DFT results

Calculations on the reaction Ir(CH2CHCHCH2)(Cp)* → Ir(CH2CHCHCH2)* + (Cp)* on Ir(211) precovered with 7.7 O per nm² (surface cell area 1.82 nm²) with harmonic transition-state theory on RPBE//rev-vdW-DF2 (remark: the barrier may be too high, as the path starts above the reactants' lowest state; DFT didn't follow the whole path; may be too fast, as any rise to the separated fragments isn't counted; the reactant is unbound in this method, so this means little) yield a log10 of the forward rate constant in s⁻¹ (200 °C) of -16.3, a log10 of the forward rate constant in s⁻¹ (300 °C) of -11.3 and a log10 of the forward rate constant in s⁻¹ (400 °C) of -7.8.
With harmonic transition-state theory on rev-vdW-DF2, we obtain for the reaction Rh(MeCp)(chd)* + O* → Rh(MeCp)* + cyclo[CH(O)CHCH2CH2CHCH]* on Rh(100) (chd: 1,3-cyclohexadiene) (remark: this method missed its lab check on barriers; an adsorbed state has a lower form, perhaps behind a barrier; the path may rise further; only an estimate, as no saddle converged) a log10 of the forward rate constant in s⁻¹ (200 °C, per site at unit coverages) of 5.1, a log10 of the forward rate constant in s⁻¹ (300 °C, per site at unit coverages) of 6.2 and a log10 of the forward rate constant in s⁻¹ (400 °C, per site at unit coverages) of 7.0.